{"formula": "NiTa2P3F3", "sg": "Cm", "xc": "r2SCAN+rVV10", "ΔEf [eV per atom]": -1.26}
{"formula": "Mg3IrFeO6", "sg": "R-3c", "xc": "PBE+U", "ΔEf [eV per atom]": -1.95}